The (100) surface plane of tetragonal Cd$_{2}$SeTe (P4/nmm, No. 129) (film thickness 8.3 Å) was studied in HSE06, where its calculated band gap equals 1.7 eV.
Within r2SCAN, the (010) surface of TiNiCu2 (P21/m) (7.5 Å film) is found to have a surface energy of 2.0 J/m2.
Within PBEsol, Ni5Al3 (Pbam) is found to have a density of states within about 0.4 eV of the Fermi level of 0.450 states/eV per atom.
The (001) surface of AgIn4 (I4/m) (7.3 Å film) was studied in HISS, where its calculated band gap equals 0.0 eV.
Within r2SCAN+SOC, B2 PdCu (Pm-3m, No. 221) is found to have a density of states within about 0.4 eV of the Fermi level of 0.968 states/eV per atom.
Within HSE06, Sn incorporated on the Ga sublattice in rhombohedral ZnGaAsS (R3m, No. 160) (1 of 13 replaced) is found to have a calculated widest gap near the Fermi level of 1.696 eV and a calculated gap between filled and empty levels of 0.000 eV.
Within LDA, the (11-20) surface of Sc4InC2S (P-6m2) (8.4 Å film) is found to have a work function of 3.6 eV.
rhombohedral RuPt$_{2}$Al$_{4}$ (R-3m, No. 166) was studied in MS-PBEl, where its density of states within about 0.2 eV of the Fermi level equals 0.267 states/eV per atom.